DFT results

formula; space group; case; method; remark; result
orthorhombic GeSeTe; Pmm2, no. 25; two-dimensional structure, 1L; r2SCAN+D3(BJ); doubtful; E_vac − EF 4.50 eV
monoclinic Ba2In2O5 (barium indium oxide); C2/m, no. 12; (001) surface, film thickness 11.9 Å; r2SCAN; -; surface energy σ 1.06 J/m²
tetragonal Pt9Sn2Sb; P4/mmm, no. 123; Fe_Pt (site 2 of 4), 1 of 18 replaced; PBEsol; -; ΔE_sub 0.69 eV
rhombohedral IrRh2Pt(11-20); R-3m, no. 166; film thickness 6.8 Å; HSE06; -; electronic DOS in a window of about ±0.2 eV centered on the Fermi energy 0.772 states/eV per atom
rhombohedral BaIrRh2In4; R-3m, no. 166; -; PET-OMat-S (machine-learned potential); without LO-TO splitting; highest-frequency Γ mode without LO–TO splitting 171 cm-1
Ti4Fe2PdPtSb4; I-4; -; B1WC; -; computed energy band gap 1.59 eV
monoclinic Ba3IrO6; C2/m, no. 12; -; PBEsol+SOC; -; magnetic moment 0.23 Bohr magnetons per atom
tetragonal ordered Mg0.4Hg0.2Zn0.4Se(100); I-4m2, no. 119; film thickness 4.1 Å; PBEsol; -; E_vac − E_CBM 3.78 eV